Computed values

Calculations on monoclinic SnPbCd₂Zn₄Te₈ (Pm) ((010) in-plane biaxial strain of -1.2%) with revPBE yield a calculated direct gap E_g,dir of 1.306 eV. With HSE06@PBE, we obtain for monoclinic La₂LuAlO₆ (C2/m) (-0.8% [001] uniaxial strain) a calculated direct gap E_g,dir of 6.224 eV.